Calculated properties

* CdMnSeTe (Cm), uniaxial strain ∥ [100]: +0.75%: GGA-PBEsol maximum local spin moment 3.949 μ_B, strain energy 0.174 meV/atom, σ (uniaxial, tension positive) 0.261 GPa
* CrNb2O7 (Cm): PBE+U maximum local spin moment 2.770 μ_B
* Fe2CoMo3O12 (Cmm2): PBE+U maximum local spin moment 4.300 μ_B
* VSnS4 (P3m1), moments aligned ferromagnetically: r²SCAN maximum local spin moment 1.230 μ_B
* Cs2RbFeF5 (P4/mbm): PBE+U maximum local spin moment 3.770 μ_B
* Rb2Sb2Ni2O7 (P-3m1): r²SCAN maximum local spin moment 1.850 μ_B
* BaNiF4 (Cmc21), -0.75% uniaxial strain along [100]: LAK maximum local spin moment 1.785 μ_B [measured: unstrained BaNiF4 (Cmc21): ordered moment 2 μB (for Ni, approximate; moments along b axis)]
* YCrO3 (Pnma), -1.5% (001) biaxial strain, out-of-plane dimension fixed: GGA-PBE (remark: not the ground state) maximum local spin moment 2.742 μ_B, strain energy 7.609 meV/atom, average in-plane stress (σ_xx + σ_yy)/2 (tensile > 0) -7.083 GPa [measured: unstrained YCrO3 (orthorhombic perovskite, Pnma): ordered moment 3 μB (for Cr, neutron diffraction)]